{"compound": "reaction Ti(CH3)* → Ti* + CH3* on Si/Ti-terminated C54-TiSi2(131) (axes a < b < c)", "method": "rev-vdW-DF2", "TS Ti···C distance (bond cleavage) [Å]": 2.41, "magnitude of the imaginary vibrational wavenumber at the saddle point, slab kept rigid [cm-1]": 166, "Bader charge on the adsorbate in the transition state (net) [e]": 0.45, "zero-point vibrational energy correction to the forward reaction barrier [eV]": 0.00}